Calculated properties

We ran HSE06 + one-dimensional multiphonon theory on Sc on Hf's site in monoclinic HfO2 in P21/c (net spin 2 μB at charge +1 and 1 μB at charge 0) (remark: the same atoms are lower as another defect; the host also self-traps holes; from an extrapolated curve; such values missed their lab check badly, and real capture can be far faster) and found that its hole-capture cross section of the 0 charge state at 300 K, direct multiphonon process is 8.1e-17 cm², its hole-capture cross section of the 0 charge state at 150 K, direct multiphonon process is 6.4e-18 cm², its hole-capture cross section of the 0 charge state at 450 K, direct multiphonon process is 2.6e-16 cm², its hole trapping coefficient at 300 K via direct multiphonon emission, trap charge state 0 prior to capture is 5.4e-10 cm³/s and its local Arrhenius activation energy of the cross-section for capturing a hole at charge 0, near 300 K is 0.09 eV.